According to PBEsol, a foreign Mo atom on the (111) crystal face of Cu (#225) (Mo substituting for an edge Cu atom of the close-packed B-type step (triangular microfacet) on unreconstructed vicinal (332), terrace width 11.7 Å, one Mo per 7.6 Å of step) (remark: converged only to about 0.04 eV) has a work function minus that of the bare surface of -0.04 eV. At the PBEsol level, a foreign Sn atom on the (0001) crystal face of Ru (#194) (non-reconstructed (01-19) vicinal with terraces of mean width 10.5 Å bounded alternately by A and B steps, Sn adatoms decorating the close-packed A step (square-faceted riser) at a line density of 1 per 8.1 Å) (remark: converged only to about 0.04 eV) shows a work function minus that of the bare surface of -0.01 eV.